First-principles data

crystal, symmetry, case, experimental value, theory, remark, E_vac − E_CBM [eV]
ordered Sn0.5Si0.5O2(010) surface, "Cmmm, No. 65", 6.5 Å thick film, -, GGA-PBE, -, 5.93
Ga5PAs2Sb2(11-20) surface, "R3m, No. 160", 4.1 Å thick film, -, HSE03, -, 3.61
SnSSe, I41md, "(110) surface, 5.3 Å film", -, DFT-LDA, -, 4.89
intermetallic Li3Bi(10-11) surface, "P6_3/mmc, No. 194", 11.2 Å thick film, -, HSE, -, 2.51
W3S4Se2, Cm, "sheet, 1 layer", -, HSE06@PBE, doubtful, 3.54
Pb5S3SeTe(11-20) surface, "R3m, No. 160", 6.4 Å thick film, -, PW91, -, 3.81
SiO2(100) surface, "P2_1, No. 4", 8.7 Å thick film, "SiO2 (amorphous): electron affinity 0.9 eV (300 K, approximate)", revTPSS, -, 2.82
orthorhombic ZnGeN2(100) surface, "Pna2_1, No. 33", 5.4 Å thick film, -, GGA-PBE, -, 4.08